DFT results

In experiments on Cu3AsS4 (Pmn21), the band gap is 1.28 eV (enargite).
Q: What does DFT (r2SCAN) give for enargite Cu₃AsS₄ (remark: doubtful: so small a gap may close between the k-points)?
A: The calculated bandgap is 0.1 eV.

As measured, NbS2 (phase not stated) has a bulk modulus of 57 GPa.
Task: estimate the rVV10 result for rhombohedral NbS₂ [#166].
Answer: K_0 46 GPa

Q: What does DFT-LDA give for tetragonal MgZnGa [#107]?
A: The D(E) averaged from about 0.2 eV below to about 0.2 eV above E_F is 0.367 states/eV per atom.

Q: What does MVS give for orthorhombic GeSi₆C [#38] (+1.5% uniaxial strain along [001], other dimensions held)?
A: The D(E) averaged from about 0.2 eV below to about 0.2 eV above E_F is 0.043 states/eV per atom.

Task: estimate the DFT (PBEsol) result for L12 TiPd₃ [#221] (-2.4% biaxial strain in the (111) plane).
Answer: lowest zone-center optical phonon frequency (negative if imaginary) 142.4 cm⁻¹

Task: estimate the PBEsol+DMFT result for Mo2Ag3Co3 [Amm2] (-1.5% uniaxial strain along [010]).
Answer: largest paramagnetic-state d-shell local moment at long times 0.352 μ_B, largest instantaneous d-shell magnetic moment 1.874 μ_B and quasiparticle mass enhancement 1.432

Q: What does DFT (r2SCAN) give for CaMgPd2Si2 [P-3m1] (-0.5% uniaxial strain along [11-20])?
A: The mean strain normal to the load axis is 0.140 %.

Q: What does DFT (r2SCAN) give for Ti4Ga3Al [Pmm2] (on the lattice of Zr4Ga3Al)?
A: The D(E) averaged from about 0.2 eV below to about 0.2 eV above E_F is 0.889 states/eV per atom, the shear modulus (VRH average) is 40.51 GPa, the Hill-averaged Young's modulus is 95.43 GPa, the Poisson's ratio (Voigt–Reuss–Hill average) is 0.178, the polycrystalline longitudinal elastic wave velocity v_l is 4.759 km/s and the transverse sound velocity v_t of the polycrystalline aggregate is 2.979 km/s.

In experiments on unstrained AuIn (phase not stated), the band gap is 0 eV (a metal, no gap).
Task: estimate the r2SCAN+SOC result for orthorhombic AuIn [#62] (+1.2% uniaxial strain along [100]).
Answer: calculated bandgap 0.0 eV

Task: estimate the PET-OMAD-S (machine-learned potential) result for tetragonal Ti₅Ru₃ [#123].
Answer: ΔE_f -0.6 eV atom⁻¹

Q: What does hybrid DFT (HSE06) give for triclinic NaAgTa₂N₄ [#1]?
A: The volumetric mass density is 7.472 g/cm^3, the mean distance to the closest neighbouring atom is 2.053 Å, the lattice parameter a is 5.822 Å, the b lattice parameter is 5.827 Å and the unit-cell edge length c is 11.61 Å.

As measured, Cu (Fm-3m) has a bulk modulus of 138 GPa (293 K).
Task: estimate the PET-OMat-S (machine-learned potential) result for Cu [Fm-3m].
Answer: K_0 145 GPa

Q: What does PET-MAD-S 1.6 (machine-learned potential) give for V5Ir4Pd [P4/mmm]?
A: The K_0 is 232 GPa.

Q: What does hybrid DFT (HSE06) give for MnCuCoAl [F-43m]?
A: The calculated bandgap is 0.0 eV.

Q: What does DFT (r2SCAN) give for rhombohedral Au₃VSSe₃ [#160]?
A: The ΔE_f is -0.3 eV atom⁻¹.

Task: estimate the DFT (PBEsol) result for HfTi3Si2Ge2 [Pm].
Answer: ΔE_f -0.8 eV atom⁻¹

Task: estimate the hybrid DFT (HSE06) result for rhombohedral LiRhSi₂O₆ [#146].
Answer: calculated lowest direct bandgap 4.637 eV and direction-averaged hole mass m_h (harmonic mean) 3.172 m0

Q: What does HSE06+D3(BJ) give for monoclinic C₂₀H₈S₂ [#14] (at 3 GPa)?
A: The CBM effective mass is 2.94 m0.

Task: estimate the WC result for zinc-blende BeS [F-43m].
Answer: direction-averaged hole mass m_h (harmonic mean) 0.456 m0

Q: What does PET-OMat-S (machine-learned potential) give for PbSb2O6-type NiSb₂O₆?
A: The lowest zone-center optical phonon frequency (negative if imaginary) is 117.2 cm⁻¹.

Q: What does HSE06+D3(BJ) give for trigonal Pt₃SSe₅ [#157] (+1.5% uniaxial strain along [11-20], other dimensions held) (remark: doubtful: it relaxed to a cell whose proportions differ from the given one's by over 8%)?
A: The calculated bandgap is 0.0 eV.

Task: estimate the SevenNet-0 (machine-learned potential) result for tetragonal LaCu₆As₂ [#123].
Answer: volume 16 Å^3/atom

Task: estimate the LAK result for trigonal Ti₃Ru₄Ni₂Al₃ [#164] (P-3m1 order with 33% unlike pairs) (remark: doubtful: it includes the strain energy of another functional's geometry).
Answer: ΔE_f -0.8 eV atom⁻¹

Task: estimate the DFT (r2SCAN) result for hexagonal Ga₅C₃N [#186] (on the lattice of Al5C3N).
Answer: K_0 223 GPa